Calculated properties

Calculations on a complex of an O interstitial and H at an interstitial site (Oᵢ–Hᵢ) in m-hafnia (net magnetization 1 μB (q = -2), 0 μB (q = -3), metastable geometry for q = -3) with r2SCAN (remark: one charge is never the lowest (negative U); the pair isn't bound at some charges; this method missed its lab check) yield a (3-/2-) level relative to the valence band maximum of 2.79 eV and a (3-/2-) level's depth below the conduction band minimum of 1.80 eV.
With DD-r²SCAN, we obtain for a complex of substitutional Zn on the Al site and substitutional F on the O site (Zn(Al)–F(O)) in α-aluminum oxide (charge-state-specific ground-state geometry) (remark: not checked against measurements) a (0/1+) level relative to the valence band maximum of 1.52 eV, a pressure coefficient of the energy separation from the VBM up to the (+1/0) level of -9 meV/GPa and a pressure coefficient of the energy separation from the (+1/0) level up to the CBM of 59 meV/GPa.